formula, symmetry, theory, magnetic moment [μB per atom]
MgZn2Te3, Imm2, r2SCAN, 0.00
rhombohedral BaTiO3, -, HSE06, 0.00